First-principles data

Formula & System & Functional & Closest approach of the molecule's Cl to any surface Mo atom [Å] & Closest approach of the molecule's Hf to any surface Mo atom [Å] & Vertical position of the precursor's Hf atom relative to the topmost non-hydrogen atom of the unperturbed layer, positive above [Å] & Bader net charge of the adsorbate [e] \\
\hline
bare Mo(110) slab & HfCl4 adsorbed on a full inhibitor layer of bis(dimethylamino)dimethylsilane (bound by SiMe2(NMe2)2 → SiC6H17N2* + ½ H2; 2.0 per nm²), less one molecule per cell,, slab cell with a surface area of 1.54 nm² & r²SCAN+rVV10 & 2.62 & 2.83 & -2.2 & -0.90 \\